DFT results

At the ωB97M-V/SMD//B3LYP-D4 level, the second reaction intermediate (IM2) in the aqueous-phase Sc–O scission of the Sc2O3 model cluster Sc(OH)2(H2O)-OSc(OH)2(H2O) by HF (3 further explicit waters, etchant at 1 mol/L, a path on which the metal first binds the new group; at this point: with the bond whole and a new group other than water on the metal) shows a Sc-O Wiberg bond order (bond to the leaving group) of 0.20, an intrinsic atomic orbital charge on the central Sc of 1.41 e, an intrinsic atomic orbital charge on the leaving O of -0.69 e and a Sc-F Wiberg bond order (new bond) of 0.64.
At the ωB97M-V/SMD//B3LYP-D4 level, the INT2 structure on the aqueous-phase pathway for Sc–O scission of Sc(OH)F(H2O)-OSc(OH)2(H2O) (a molecular model of Sc2O3) by the HF2⁻ anion (3 further explicit waters, etchant at 1 mol/L, a path on which the metal first binds the new group; at this point: with the bond whole and a new group other than water on the metal) shows a Sc-O Wiberg bond order (bond to the leaving group) of 0.39, an intrinsic atomic orbital charge on the central Sc of 1.41 e and an intrinsic atomic orbital charge on the leaving O of -0.85 e.